According to r²SCAN, Cl1 H2 Sc1 [P-3m1, trigonal] has a bulk modulus of 34 GPa.
According to r²SCAN, MgCdNiO4 [Imma] has a net moment of 0.00 μB per atom.